Formula & Space group & Method & Density [g/cm³] & Energy above competing phases [meV/atom] & Cohesive energy [eV/atom] \\
\hline
BeZnS₂ & R3m, rhombohedral & r2SCAN+rVV10 & 3.42 & 49 & 3.99 \\